Task: estimate the RPBE//rev-vdW-DF2 result for atomic O adsorbed on Ru(0001) precovered with 2.9 tmm per nm² (1.02 nm² cell, tmm: trimethylenemethane) (remark: the same calculation in rev-vdW-DF2 missed its lab check on clean surfaces).
Answer: formation energy with H2O(g) and H2(g) as reference states 0.15 eV and adsorption energy difference from the bare surface (positive if weaker) 0.33 eV

Task: estimate the rev-vdW-DF2 result for the reaction CH3C(CH)NCCH2* → CH3CCH* + CH2CN* on Si-terminated CoSi2(111) (remark: this method missed its lab check).
Answer: ETS − EIS, with the adsorbed reactant as initial state 1.18 eV

Q: What does r2SCAN meta-GGA give for an O atom (neighbours Zn at 1.96 Å (which has 4 O), Zn at 1.99 Å (4 O), Zn at 2.04 Å (4 O), Zn at 2.07 Å (4 O); 2.34 Å from the defect) at interstitial H (charge 0; as H on metal; nearest metals Zn at 1.7 Å, Zn at 2.0 Å, Zn at 2.5 Å, In at 2.6 Å and Zn at 3.0 Å) in amorphous 5:1:6 indium-gallium-zinc oxide (remark: a learned potential made the glass; the structure isn't a minimum in HSE06; this form is never the stable one in HSE06)?
A: The oxygen-17 isotropic hyperfine coupling (HFC) is -39.0 MHz, the oxygen-17 principal hyperfine parameter A of smallest magnitude is -7.0 MHz, the intermediate-magnitude principal value of the ¹⁷O hyperfine tensor is -8.0 MHz and the largest-magnitude principal value of the ¹⁷O hyperfine tensor is -102 MHz.

Task: estimate the HSE06 on r2SCAN geometries result for an O atom (bonded to 1 Ga and 2 Zn; 3.90 Å from the defect) at an O vacancy holding one H (charge -1; as H on metal; the missing O was bonded to 1 In and 3 Ga; nearest metals Ga at 1.8 Å, Ga at 2.2 Å, In at 2.2 Å, Ga at 2.4 Å and Ga at 3.0 Å) in amorphous 1:3:2 indium-gallium-zinc oxide (remark: such values missed their lab check; a learned potential made the glass; metals trap two of the electrons, and in HSE06 such forms are almost never as stable as charge +1; includes a lasting rearrangement of the glass).
Answer: oxygen-17 quadrupolar coupling C_Q 5.79 MHz

Q: What does RPBE//rev-vdW-DF2 give for the splitting of an adsorbed C2H6 molecule into 2 CH3 adspecies on Rh(211) (remark: not checked against measurements)?
A: The ΔEr (each adsorbed species calculated separately) is -0.02 eV.

Q: What does r2SCAN+rVV10 give for a free-standing (101) film of 8 cation layers cut from polar orthorhombic (Pca21) ZrO2 (polar axis c, with 3 × (O replaced by 2 F) on each face per 37 Å² cell) (remark: not checked against measurements; it may have no barrier to the lower form; only metastable; the k-mesh can miss a band edge)?
A: The ionization energy (IE) of the surface toward which the polarization points is 8.65 eV, the IE of the P⁻ face is 9.69 eV, the EA (positive polar face) is 4.91 eV, the EA (negative polar face) is 5.95 eV and the computed electronic band gap (counting any surface states) is 3.74 eV.

Q: What does optB88-vdW//rev-vdW-DF2 give for the loss of one H atom from adsorbed N2H4 to the Mo(110) surface, leaving NH2NH* and H*, at an oxygen precoverage of 8.0 atoms per nm² (1.12 nm² cell) (remark: the same calculation in rev-vdW-DF2 missed its lab check on clean surfaces' barriers; the barrier may be too high, as the path starts above the reactants' lowest state; any barrier to entering the layer is left out)?
A: The TS energy vs. gas-phase reactant is -0.67 eV.

Task: estimate the r2SCAN-D4//ωB97X-D3(BJ) result for the gas-phase ion-pair formation e⁻ + Ge(O)Me2 → GeMe2⁺ + O⁻ + e⁻ (remark: not checked against measurements).
Answer: thermochemical reaction threshold ΔE(0 K) 11.16 eV

Task: estimate the r2SCAN meta-GGA result for a vacancy of Hf in monoclinic HfO2 (P21/c) (net spin 1 μB at charge -1 and 0 μB at charge -2, in a metastable form at charge -2) (remark: one charge is never the lowest (negative U); such energies were too low in their lab check).
Answer: vertical transition energy for radiative electron capture, initial charge state -1 1.24 eV

Task: estimate the ωB97M-V//ωB97X-D3(BJ) result for the gas-phase dissociation GeH2(OH2) → GeH2 + H2O (remark: not checked against measurements).
Answer: energy required to break the bond at T = 0 K 0.48 eV

Task: estimate the optB88-vdW//rev-vdW-DF2 result for SiCl3CH3 adsorbed on Si-terminated MnP-type RhSi(011) (axes b < a < c) (remark: the same calculation in rev-vdW-DF2 missed its lab check).
Answer: adsorption energy E_ads (negative = bound) -0.59 eV and formation energy w.r.t. CH4(g) + SiH4(g) + HCl(g) + H2(g) -3.05 eV

Task: estimate the r2SCAN+rVV10 result for GaCl3 adsorbed on bare RuAl(110) (coverage 1.00 per nm², reacted: split into GaCl (on Ru) and 2 × Cl (on Al and Ru), 2 Ga-Cl bonds opened).
Answer: min. d(Ga–Ru), adsorbate Ga to surface Ru 2.38 angstrom, min. d(Cl–Ru), adsorbate Cl to surface Ru 2.46 angstrom and min. d(Cl–Al), adsorbate Cl to surface Al 2.40 angstrom